We ran DFT (r2SCAN) on AlGePt2 (P21/c) and found that its magnetic moment per atom is 0.00 μB per atom. We ran DFT (r2SCAN) on O5RuTa (Cc) and found that its magnetic moment per atom is 0.00 μB per atom. We ran vdW-DF3-opt2 on S36TiW17 (P-6m2) and found that its magnetic moment per atom is 0.00 μB per atom. When BiTa2 (P4/nmm) is calculated with DFT (r2SCAN), the magnetic moment per atom is 0.00 μB per atom. When ZnSc(PO4)F2 (Pna21) is calculated with hybrid DFT (HSE06), the magnetic moment per atom is 0.00 μB per atom. When barium pyroarsenate (Pnma) is calculated with hybrid DFT (HSE06), the magnetic moment per atom is 0.00 μB per atom. We ran DFT (r2SCAN) on lanthanum orthotellurate (P1) and found that its magnetic moment per atom is 0.00 μB per atom. When Ba2CoSbO6 (C2/m) is calculated with r2SCAN+U, the magnetic moment per atom is 0.00 μB per atom. We ran DFT (r2SCAN) on Dy15O24Sb (R3) (remark: 4f moments left out) and found that its magnetic moment per atom is 0.00 μB per atom. When Sc3WRu4 (P4/mmm) is calculated with DFT (r2SCAN), the magnetic moment per atom is 0.00 μB per atom. We ran r2SCAN+rVV10 on Cu2HgSe3SnTe (Cm) and found that its magnetic moment per atom is 0.00 μB per atom. We ran DFT (r2SCAN) on Co4Pt23 (P-31m) (remark: the magnetic order is undecided) and found that its magnetic moment per atom is 0.00 μB per atom.